Calculated properties

## gaseous Te(OH)(OtBu), name: (tert-butoxo)(hydroxo)tellurium
ωB97M-V//ωB97X-D3(BJ) results
Te 5p share of the extra electron's orbital in the relaxed anion: 90 %
O 2p share of the extra electron's orbital in the relaxed anion: 6 %
root-mean-square radius of the extra electron's orbital in the relaxed anion: 1.7 Å